Calculated properties

According to HSE06, the vacancy-S pair (Va_Al–S_N) in wurtzite aluminum nitride in P6₃mc (charge 0, spin 1, about Cs symmetry, nucleus: Al with 4 N at 1.88 to 1.89 Å, 1.88 Å from the atom with the most spin, mean of 2 alike) has a quadrupole coupling constant CQ(²⁷Al) of 3.02 MHz, an asymmetry parameter of the electric-field-gradient (EFG) tensor of 0.66, an integrated spin magnetization in the atom's Voronoi volume of -0.001 electrons, a site-projected net spin of s character (PAW sphere) of -0.003 electrons, a site-projected net spin of p character (PAW sphere) of -0.005 electrons and an integrated d spin density inside the atomic PAW sphere of 0.004 electrons. According to PBEsol on HSE06 geometries, the Zr-Ca pair (Zr_Al–Ca_Al) in alpha-alumina (charge +2, spin 1, about C1 symmetry, nucleus: Al with 6 O at 1.80 to 2.03 Å, 1.97 Å from the atom with the most spin, mean of 2 alike) has a quadrupole coupling constant CQ(²⁷Al) of 4.92 MHz and an integrated spin magnetization in the atom's Voronoi volume of -0.005 electrons.